First-principles data

Calculations on the magnesium vanadium oxide MgVO2 (R-3m) with Boltzmann equation in r2SCAN+U yield a relative contribution of phonon coherences to the lattice thermal conductivity at 300 K (BTE, r2SCAN+U) of 0.94 % and a mean phonon Γ/ω at 300 K (r2SCAN+U BTE) of 0.57 %. Calculations on Bi2Ge4Se7 (P-3) with r2SCAN+D4 yield a heat of formation of -0.30 eV/atom.